DFT results

cubic lead tin telluride (Pb₃SnTe₄) (space group Pm3̄m), (210)-oriented surface, a half layer of Pb₂Te₂ termination above PbSnTe₂, from the bulk band edges | hybrid DFT (HSE06) | ionization potential (IP): 4.15 eV
orthorhombic Nb₃SiC (space group Cmcm), (100)-oriented surface, Nb₃SiC termination above Nb₃SiC | DFT (r2SCAN) | direction-averaged surface stress (tensile positive): 1.6 N/m